{"compound": "β-Li2TiO3", "space_group": "C2/c", "observed": "density = 3.42 g/cm³", "method": "r2SCAN", "D_calc [g/cc]": 3.46, "energy above the lowest-energy combination of other phases [meV/atom]": -56, "cohesive energy [eV/atom]": 5.60}
{"compound": "LaErO3", "space_group": "Pnma", "method": "r2SCAN", "D_calc [g/cc]": 7.89, "energy above the lowest-energy combination of other phases [meV/atom]": 3}
{"compound": "ZnS", "space_group": "P4_2/mnm", "observed": "ZnS (wurtzite, P63mc): density = 4.09 g/cm³ (natural mineral); ZnS (zinc blende, F-43m): cohesive energy = 609 kJ/mol", "method": "r2SCAN+rVV10", "D_calc [g/cc]": 3.98, "cohesive energy [eV/atom]": 3.29}
{"compound": "alpha-quartz-type GaAsO4", "space_group": "P3_121", "observed": "density = 4.2 g/cm³ (hexagonal, calculated from X-ray cell)", "method": "r2SCAN+rVV10", "D_calc [g/cc]": 4.34, "cohesive energy [eV/atom]": 4.60}
{"compound": "LiSbTeO6", "space_group": "P312", "method": "r2SCAN+rVV10", "D_calc [g/cc]": 5.45, "cohesive energy [eV/atom]": 4.17}
{"compound": "CoLaSi", "space_group": "P4/nmm", "method": "PBE", "D_calc [g/cc]": 6.23, "energy above the lowest-energy combination of other phases [meV/atom]": -72, "cohesive energy [eV/atom]": 5.29, "density of states at the Fermi energy [per eV per atom]": 0.45}
{"compound": "RhThP", "space_group": "P6_3/mmc", "method": "r2SCAN", "D_calc [g/cc]": 10.29, "energy above the lowest-energy combination of other phases [meV/atom]": -38, "cohesive energy [eV/atom]": 6.37, "density of states at the Fermi energy [per eV per atom]": 0.26}
{"compound": "WO3", "space_group": "I-42d", "observed": "WO3 (P21/c): density = 7.16 g/cm³ (specific gravity), cohesive energy = 2439.8 kJ/mol, or 6.3217 eV per atom (enthalpy of atomisation at 298.15 K)", "method": "r2SCAN+rVV10", "D_calc [g/cc]": 5.75, "energy above the lowest-energy combination of other phases [meV/atom]": 47, "cohesive energy [eV/atom]": 6.52}
{"compound": "InAu2Pa", "space_group": "Fm-3m", "method": "r2SCAN", "D_calc [g/cc]": 14.21, "energy above the lowest-energy combination of other phases [meV/atom]": 5, "cohesive energy [eV/atom]": 4.38, "density of states at the Fermi energy [per eV per atom]": 0.53}
{"compound": "WOSe2", "space_group": "Cmme", "method": "r2SCAN+rVV10", "D_calc [g/cc]": 6.56, "energy above the lowest-energy combination of other phases [meV/atom]": 446, "cohesive energy [eV/atom]": 4.80}
{"compound": "Gd3O4Br", "space_group": "R-3m", "method": "BEEF-vdW", "D_calc [g/cc]": 7.14}
{"compound": "Al2GeTe4", "space_group": "R-3m", "method": "r2SCAN+rVV10", "D_calc [g/cc]": 4.86, "energy above the lowest-energy combination of other phases [meV/atom]": 54, "cohesive energy [eV/atom]": 3.42}
{"compound": "Cu2LaKSb2", "space_group": "P-3m1", "method": "r2SCAN", "D_calc [g/cc]": 5.59, "cohesive energy [eV/atom]": 3.65, "density of states at the Fermi energy [per eV per atom]": 0.167}
{"compound": "ZrNI", "space_group": "R-3m", "observed": "ZrNI (FeOCl type, Pmmn): density = 5.31 g/cm³ (X-ray density, X-ray powder diffraction)", "method": "r2SCAN+D4", "D_calc [g/cc]": 6.03, "energy above the lowest-energy combination of other phases [meV/atom]": 25}
{"compound": "InPt", "space_group": "Immm", "method": "r2SCAN", "D_calc [g/cc]": 12.51, "energy above the lowest-energy combination of other phases [meV/atom]": 69, "cohesive energy [eV/atom]": 4.60, "density of states at the Fermi energy [per eV per atom]": 0.41}
{"compound": "MoO3", "space_group": "Ima2", "observed": "MoO3 (molybdite, Pnma): density = 4.72 g/cm³; MoO3 (rhombic, Pnma): cohesive energy = 5.5367 eV per atom (0 K)", "method": "r2SCAN+rVV10", "D_calc [g/cc]": 4.46, "energy above the lowest-energy combination of other phases [meV/atom]": 22, "cohesive energy [eV/atom]": 5.71}
{"compound": "ScTa3N6", "space_group": "C2/m", "method": "r2SCAN", "D_calc [g/cc]": 8.93, "energy above the lowest-energy combination of other phases [meV/atom]": 191, "cohesive energy [eV/atom]": 6.93}
{"compound": "Pt6B2Bi", "space_group": "R-3m", "method": "r2SCAN", "D_calc [g/cc]": 16.59, "energy above the lowest-energy combination of other phases [meV/atom]": 43, "cohesive energy [eV/atom]": 5.61, "density of states at the Fermi energy [per eV per atom]": 0.47}
{"compound": "AlPd2Dy5", "space_group": "I4/mcm", "method": "r2SCAN", "D_calc [g/cc]": 8.74, "energy above the lowest-energy combination of other phases [meV/atom]": 32, "density of states at the Fermi energy [per eV per atom]": 0.92}
{"compound": "Ca6IrPt2", "space_group": "P-62m", "method": "r2SCAN", "D_calc [g/cc]": 6.02, "energy above the lowest-energy combination of other phases [meV/atom]": 19, "cohesive energy [eV/atom]": 4.10, "density of states at the Fermi energy [per eV per atom]": 0.33}
{"compound": "TiCaBr6", "space_group": "R3", "method": "rev-vdW-DF2", "D_calc [g/cc]": 3.84}
{"compound": "ZnK3H5", "space_group": "I4/mcm", "method": "r2SCAN", "D_calc [g/cc]": 2.01, "energy above the lowest-energy combination of other phases [meV/atom]": -1, "cohesive energy [eV/atom]": 2.06}
{"compound": "HfLi2I6", "space_group": "R-3", "method": "r2SCAN+rVV10", "D_calc [g/cc]": 5.17, "energy above the lowest-energy combination of other phases [meV/atom]": -25, "cohesive energy [eV/atom]": 3.26}
{"compound": "Cu2Te5I2", "space_group": "P-3m1", "method": "r2SCAN+rVV10", "D_calc [g/cc]": 5.96, "energy above the lowest-energy combination of other phases [meV/atom]": 162, "cohesive energy [eV/atom]": 2.59, "density of states at the Fermi energy [per eV per atom]": 0.57}
{"compound": "NiThGe", "space_group": "P6_3/mmc", "method": "r2SCAN", "D_calc [g/cc]": 10.05, "energy above the lowest-energy combination of other phases [meV/atom]": -57, "cohesive energy [eV/atom]": 5.63, "density of states at the Fermi energy [per eV per atom]": 0.40}
{"compound": "Al6MgC3O4", "space_group": "R3", "method": "r2SCAN", "D_calc [g/cc]": 3.02, "energy above the lowest-energy combination of other phases [meV/atom]": 94, "cohesive energy [eV/atom]": 5.75}
{"compound": "ScNa2Br4F", "space_group": "I4/m", "method": "r2SCAN+rVV10", "D_calc [g/cc]": 3.20, "energy above the lowest-energy combination of other phases [meV/atom]": 34, "cohesive energy [eV/atom]": 3.89}
{"compound": "Sr2(PO4)I", "space_group": "P21/c", "method": "r2SCAN", "D_calc [g/cc]": 4.12, "energy above the lowest-energy combination of other phases [meV/atom]": -26}
{"compound": "WLaO4Cl", "space_group": "Pnma", "method": "r2SCAN+rVV10", "D_calc [g/cc]": 6.37, "energy above the lowest-energy combination of other phases [meV/atom]": 10, "cohesive energy [eV/atom]": 6.55}
{"compound": "TiHf2CsTe2", "space_group": "P4/mmm", "method": "r2SCAN+rVV10", "D_calc [g/cc]": 8.40}
{"compound": "Mo3Nb2O13Cl2", "space_group": "Pm", "method": "r2SCAN+rVV10", "D_calc [g/cc]": 4.09, "energy above the lowest-energy combination of other phases [meV/atom]": 36, "cohesive energy [eV/atom]": 5.80}
{"compound": "V2Hf", "space_group": "I4_1/amd", "observed": "V2Hf (Laves C15, Fd-3m): density = 9.3 g/cm³", "method": "r2SCAN", "D_calc [g/cc]": 9.26, "energy above the lowest-energy combination of other phases [meV/atom]": 29, "cohesive energy [eV/atom]": 5.21, "density of states at the Fermi energy [per eV per atom]": 1.23}